Simulation summary

- ZrNbTi2O8 [C222], (010) biaxial strain, ε = +2.4%: LDA theoretical electronic band gap 0.00 eV
- Cd2Hg3Se2Te3 [Imm2], +3% biaxial strain in the (001) plane, other dimensions held: GGA-PBE theoretical electronic band gap 0.00 eV
- B1 NaBr: GW (G0W0@PBE) theoretical electronic band gap 6.75 eV [experiment: band gap 7.5 eV (NaCl structure, approximate value)]
- MgZnO2 [P3m1]: GLLB-SC theoretical electronic band gap 3.96 eV [experiment: Mg0.5Zn0.5O (alloy): band gap 4.5 eV (film, metastable solid solution)]
- Fe2Pt2PdNi3 [Pmm2], under uniaxial strain of -4.5% in the [001] direction, other dimensions fixed: vdW-DF-cx theoretical electronic band gap 0.00 eV
- Nb4CN3 [Pmm2], at 12 GPa: GGA-PBE theoretical electronic band gap 0.00 eV
- TiO2 [P3121]: AM05 theoretical electronic band gap 3.34 eV [experiment: TiO2 (anatase, I41/amd): band gap 3.29 eV]
- Zr2W3N5 [I4/mmm]: GGA-PBE theoretical electronic band gap 0.00 eV
- Pd2SeTe [P-6m2], (11-20) biaxial strain, ε = +2%: WC theoretical electronic band gap 0.00 eV
- SrCaZr2O6 [I-42m], uniaxial [001] strain of -2%: HSE06@PBE theoretical electronic band gap 5.80 eV
- Ti2TaNi2PdGe3 [Amm2]: vdW-DF theoretical electronic band gap 0.00 eV
- HfSSe [P21/m], uniaxial [001] strain of +0.8%: HSE theoretical electronic band gap 1.27 eV